When InSb (F-43m) at a substitutional Zn doping level of 4.5×10²⁰ cm⁻³ (In-site dopant fraction x = 3.12%) (periodically arranged neutral dopants, cell fixed to the undoped r2SCAN+rVV10 one) is calculated with DFT-r2SCAN (remark: not checked against measurements), the average linear lattice strain if the cell were allowed to relax is -0.259 %, the linear lattice strain per unit dopant concentration is -5.75 Å3 and the calculated band gap change due to dopant-induced lattice strain alone is 0.047 eV.
When the reaction Si-H* + La(iPrCp)3 → Si-La(iPrCp)2* + iPrCpH (ligand exchange on a hydrogen-ended surface) on Si(100)-2×1 slab with the dangling bond of every dimer atom saturated by one H (1.18 nm² supercell) is calculated with r²SCAN+rVV10, the final-state La–Si bond length (new bond) is 3.16 angstrom.
We ran rev-vdW-DF2 on the reaction Ti(N(CH3)2)3(Cp)* → Ti(N(CH3)2)3* + (Cp)* on Si/Ti-terminated C54-TiSi2(131) (axes a < b < c) (remark: this method missed its lab check; an adsorbate's ring lies on the surface, and has nearly left its metal) and found that its activation energy (E_a) relative to the adsorbed reactant state is 0.12 eV.
We ran DFT-HSE06 on H_i in a-In-Sn-Zn-O (In:Sn:Zn = 1:1:1) (Δμ = 0 relative to ½H2, E_F = CBM, sample 2 with 150 atoms) (remark: a learned potential made the glass; not checked against measurements) and found that its defect formation energy at the lowest-energy site, q = +1 is -1.63 eV and its formation energy at the most stable site in charge state -1 (hydride only at charge -1) is 0.87 eV.
When an O–Ti defect pair (O(i)–Ti(In)) in bixbyite indium oxide (charge -1, on the In site with 6 O at 2.13 to 2.23 Å, atom: In with 7 O at 2.14 to 2.32 Å, 2.2 Å from the defect) is calculated with DFT-r2SCAN, the In Bader charge q (ground state) is 1.97 e and the change in In Bader charge relative to the perfect crystal is 0.04 e.
When an O atom (of a hydroxyl; neighbours Ga at 1.93 Å (which has 5 O), In at 2.41 Å (7 O); H at 0.971 Å; 0.97 Å from the defect) at interstitial H (charge +1; as a hydroxyl; nearest metals Ga at 2.3 Å, In at 2.7 Å, Ga at 3.1 Å, In at 3.3 Å and Ga at 3.3 Å) in amorphous indium gallium oxide with an atomic In:Ga ratio of 1:2 (spectrum broadened by 1 eV, photon energies calibrated using the experimental ZnO peak) is calculated with r²SCAN with a full core hole (remark: such values missed their lab check; a learned potential made the glass), the photon energy at which the O K-edge absorption cross section first reaches 0.25 Mb is 533.71 eV, the absorption-weighted mean photon energy ⟨E⟩ at the O K edge from 528 to 548 eV is 538.96 eV, the O K-edge XAS peak position (1st of 3 peaks) is 535.7 eV, the energy of the 2nd of 3 maxima in the oxygen K-edge X-ray absorption spectrum is 538.9 eV and the position of the 3rd of 3 oxygen K-edge X-ray absorption peaks is 546.2 eV.
We ran ωB97M-V/SMD//B3LYP-D4 on the first transition state in the aqueous cleavage of the Si-O bond of Si(OH)3-OTi(OH)3 (a cluster model of a silicate of Ti) by water (helped by H3PO4) (3 further explicit waters, etchant at 1 mol/L, associative path; at this point: Si-O forms and 2 H transfers) and found that its Wiberg bond index of the Si–O bond to the leaving group is 0.66, its IAO charge on the central Si atom is 1.86 e, its IAO charge on the leaving O is -0.83 e and its Si-O WBO (bond being formed) is 0.55.
We ran rev-vdW-DF2 on the reaction Cu(P(CH3)3)(acac)* → Cu(P(CH3)3)* + acac* on Al-terminated θ-CuAl2(001) precovered with 10.9 Al per nm² (1.83 nm² cell, acac: acetylacetonate) (remark: this method puts whole depositions too far uphill; the surface itself rearranges; an adsorbed state may be short-lived; it may split as it lands; the layer rearranges into a higher form than its reference, and a lower one may exist) and found that its reaction energy with each species adsorbed separately is -1.44 eV.
When a single Rh atom adsorbed on monolayer MoTe2 is calculated with DFT-PBEsol (remark: the same calculation in r2SCAN+rVV10 missed its lab check on metal adatoms), the adsorption energy relative to the free atom (negative = bound) is -3.927 eV.
When the product complex of the gas-phase ligand exchange Ti(CH3)Cl3 + AlI3 → Ti(CH3)Cl2I + AlClI2 (singlet) is calculated with ωB97X-D3(BJ), the Ti-Cl bond length (bond that breaks during the reaction) is 2.50 angstrom, the Mayer bond order (MBO) of the Ti–Cl bond cleaved during the reaction is 0.57, the Al-I bond length (bond that breaks during the reaction) is 4.60 angstrom, the Mayer bond order (MBO) of the Al–I bond cleaved during the reaction is 0.00, the d(Ti–I) for the bond formed by the reaction is 2.49 angstrom and the Ti-I Mayer bond order (bond formed by the reaction) is 1.35.
When the band of the C-H stretch of CH3 bonded to C (the lower in wavenumber of 2 such; one mode per cell) at the reacting site after the step AlMe2(OiPr) → AlMe(OiPr)* + Me* on uncovered (0001) face of ruthenium (cell area 1.0 nm²) is calculated with DFT-PBEsol (remark: such values missed their lab check in r2SCAN+rVV10; the product may have lower forms), the ν̃_harm is 2780 1/cm.
We ran r²SCAN ΔSCF on a Ga atom (with a share of the trapped electrons; neighbours O at 1.84, 1.95 and 2.05 Å; nearest metal Zn at 2.45 Å; 1.38 Å from the defect) at an O vacancy (charge 0; the missing O was bonded to 1 Ga and 3 Zn; nearest metals Zn at 1.2 Å, Ga at 1.4 Å, Zn at 3.0 Å, Zn at 3.2 Å and Ga at 3.2 Å) in a-In–Ga–Zn–O with cation ratio In:Ga:Zn = 1:3:2 (remark: not checked against measurements; a learned potential made the glass; includes a lasting rearrangement of the glass) and found that its Ga 2p chemical shift in binding energy, referenced to the average of all Ga sites in the defect-free film is -0.65 eV.
We ran r²SCAN+rVV10 on 6L WSe2 (AbA BcB AbA BcB CaC AbA) (site order: bottom to top, uppercase = anion) (remark: not checked against measurements) and found that its change in average atomic-site electrostatic potential from layer 1 to layer 2 (numbered from the bottom up) is -38.9 mV, its transferred electron density Δn from layer 1 (lower) to layer 2 (upper) is 1.37 ×10¹² cm⁻², its change in average atomic-site electrostatic potential from layer 2 to layer 3 (numbered from the bottom up) is 47.1 mV, its transferred electron density Δn from layer 2 (lower) to layer 3 (upper) is -1.49 ×10¹² cm⁻², its change in average atomic-site electrostatic potential from layer 3 to layer 4 (numbered from the bottom up) is -48.2 mV and its transferred electron density Δn from layer 3 (lower) to layer 4 (upper) is 1.48 ×10¹² cm⁻².
When α-quartz SiO2(0001) with 9.7 geminal silanols per nm², after replacing 6.3 OH per nm² by Cl (1.44 nm² surface cell) is calculated with r²SCAN+rVV10 (remark: a rebuilt layer, which a real surface needn't reach), the mean Bader charge on the unmodified surface, lifted Si bonded to 2 added Cl is 3.35 e and the mean net Bader charge after modification, lifted surface Si atoms bonded to 2 added Cl atoms is 3.22 e.
We ran TASK on interstitial H near the interface of Al2O3 on In-terminated InAs(001) (2.1 Å into the InAs from interface 2, the lower cation-terminated (001) face of InAs against Al2O3, bonded to 1 As at charge +1, bonded to 1 In at charge -1) (remark: one site in one model; includes a wider rearrangement of the stack; not converged with the cell's size; a charge may be bound only by the small cell; the same calculation in HSE06 missed its lab check) and found that its spacing of the (q/q−1) and (q+1/q) charge transition levels, U_eff = ε(q/q−1) − ε(q+1/q), at q = 0 is -0.75 eV.
When the band of the C-C stretch of CH bonded to two C and Co (mixed with the bend of CH bonded to two C and Co; the higher in wavenumber of 2 such; 2 modes per cell) at the reacting site after the step CoCp(CO)2 → Co(C5H5)(CO)* + CO* on uncovered (111) face of iridium (cell area 1.0 nm²) is calculated with rev-vdW-DF2 (remark: such values missed their lab check in r2SCAN+rVV10; the product may have lower forms), the harmonic band position averaged over modes with intensities as weights is 1339 1/cm.
When Fe on Ga's site next to Mg on Ga's site in beta-Ga2O3 (space group C2/m) (charge -1, spin 5/2, on the Ga site with 6 O at a mean 2.00 Å and the Ga site with 6 O at a mean 2.00 Å, about C1 symmetry, nucleus: O with 2 Ga at 1.84 to 1.97 Å, 1 Fe at 2.07 Å and 1 Mg at 2.14 Å, 2.07 Å from the atom with the most spin) is calculated with PBEsol on HSE06 geometries (remark: the sign means little, as η is near 1), the e²qQ/h for ¹⁷O is -3.33 MHz.
When Zn on Ru's site in amorphous Ru80P20 (mean over sites) is calculated with DFT-r2SCAN (remark: not checked against measurements; a learned potential made the glass), the substitution energy relative to bulk Zn and bulk Ru is -0.20 eV.
When the 36 In atoms in amorphous indium zinc oxide with an atomic In:Zn ratio of 1:1 (quenched sample no. 7, free of defects) is calculated with DFT-r2SCAN (remark: such values missed their lab check, which had only other elements; a learned potential made the glass), the average magnitude of the ¹¹⁵In quadrupole coupling constant C_Q over all In atoms is 200 MHz, the mean absolute ¹¹⁵In quadrupolar coupling constant C_Q over the 21 sites coordinated by 5 O atoms is 203 MHz and the mean absolute ¹¹⁵In quadrupolar coupling constant C_Q over the 13 sites coordinated by 6 O atoms is 196 MHz.
When the etch step (*N)2(*NH)SiH + HCl(g) → (*N)2(*NH)SiCl + H2(g) (HCl replacing H) on β-Si3N4(0001) with 6.0 Si-H and 6.0 NH per nm² (1.50 nm² surface cell) is calculated with HSE06-D3(BJ)//r²SCAN+rVV10 with a ωB97M-V cluster correction (remark: not checked against measurements), the reactant adsorption energy (negative if bound) is -0.28 eV, the net energy change from isolated reactants to isolated products is -0.97 eV, the ΔE (separated reactants → adsorbed products) is -1.05 eV and the desorption energy E_des of the volatile product is 0.08 eV.
When interstitial hydrogen near the interface of a HfO2 layer on Ga-terminated GaAs(001) (0.7 Å into the amorphous HfO2 from interface 2, the lower cation-terminated (001) face of GaAs against HfO2, bonded to 1 O at charge +1, bonded to 1 O at charge -1) is calculated with DFT-HSE06 (remark: one site in one model; shallow levels aren't counted), the equilibrium defect charge state across the full band gap of GaAs is 1 e.
When ruthenium dioxide (space group P4_2/mnm) (rutile-type lattice, shear plane (110), shear direction [001], with relaxation of all other stresses) is calculated with DFT-r2SCAN (remark: this method missed its lab check; run without spin, though a magnetic state lies lower at the highest stress; in r2SCAN an instability sets in before the peak; the crystal gives way abruptly), the theoretical shear strength at the first true-stress peak is 29.8 GPa.
When an O atom (neighbours Ga at 1.83 Å (which has 4 O), Ga at 1.85 Å (4 O), Ga at 1.98 Å (5 O)) in amorphous In-Ga oxide (In:Ga = 1:5) (defect-free, quenched sample 1, 1 eV broadening, energy scale calibrated to ZnO's measured peak) is calculated with LAK with a full core hole on r²SCAN geometries (remark: such values missed their lab check; a learned potential made the glass), the photon energy at which the O K-edge absorption cross section first reaches 0.25 Mb is 532.84 eV, the absorption-weighted mean photon energy ⟨E⟩ at the O K edge from 528 to 548 eV is 538.73 eV and the position of the only O K-edge absorption peak is 534.3 eV.
We ran rev-vdW-DF2 on the reaction MoCp2* + H* → Mo(Cp)* + CpH* on Si-terminated Mo5Si3(110) (remark: this method puts whole depositions too far uphill) and found that its reaction energy with each species adsorbed separately is -0.84 eV.